With r2SCAN and r2SCAN+rVV10, we obtain for HfSnTe₄ (hafnium tin telluride) (space group Cmc2₁) an ε(0) of 16.4.